Within r2SCAN+rVV10//rev-vdW-DF2, the H-transfer step from adsorbed CH3CH to the Ru(10-11) surface, CH3CH* → CH3C* + H* (remark: the same calculation in rev-vdW-DF2 missed its lab check) is found to have an activation barrier from the adsorbed reactant of 0.05 eV.
Within optB88-vdW//rev-vdW-DF2, the reaction CHC* → CH* + C* on Mo(110) precovered with 6.2 O per nm² (1.12 nm² cell) (remark: the same calculation in rev-vdW-DF2 missed its lab check on clean surfaces' barriers) is found to have an activation barrier from the adsorbed reactant of 1.39 eV and an energy of the transition state less that on the clean surface, both relative to the gas of 0.82 eV.